Calculated properties

Compound	Case	Functional	Remark	Length of the new In-O bond in the product [Å]
SiO2(101) (α-cristobalite, 4.9 single silanols/nm²)	reaction In-O-H* + InMe3 → In-O-InMe2* + CH4 (next cycle's ligand exchange; following O-H* + InMe3 → O-InMe2* + CH4 and then O-InMe2* + H2O → O-InMe(OH)* + CH4 and then O-InMe(OH)* + H2O → O-In(OH)2* + CH4; the grafted In is bonded to one O and one OH of the surface), simulation box cross-sectional area: 1.63 nm2	r2SCAN+rVV10	other bonds change too; the reference surface relaxed to a lower form; the starting fragment isn't quite the equation's	2.29